Within r2SCAN+rVV10, triclinic copper(II) thiocyanate(100) surface (space group P-1) (S termination above C) is found to have an azimuthally averaged tensile surface stress of 0.1 N/m. Within r2SCAN with HSE06 band edges, a Mg_i center in trigonal Mg2SrS3 (space group P-3m1) (at the defect's most favorable μ limit) (remark: further charges may be stable) is found to have a formation energy at the VBM for charge state +2 of -2.65 eV, a formation energy at the VBM for charge state +1 of 0.77 eV and a formation energy at the VBM for charge state 0 of 4.27 eV.